MgVO3 in Cmcm was studied in r²SCAN, where its shear modulus (VRH average) equals 36.28 GPa, its polycrystalline Young's modulus (Hill) equals 99.06 GPa, its largest on-site spin moment equals 1.025 Bohr magnetons, its Poisson's ratio (Hill) equals 0.365, its longitudinal acoustic velocity (polycrystalline average) equals 7.607 km/s and its polycrystalline transverse sound velocity equals 3.505 km/s.
orthorhombic SnCdAsSb in I2_12_12_1, no. 24 was studied in PET-OMAD-S+D3(BJ) (machine-learned potential), where its shear modulus (VRH average) equals 19.55 GPa, its polycrystalline Young's modulus (Hill) equals 52.07 GPa and its Poisson's ratio (Hill) equals 0.332.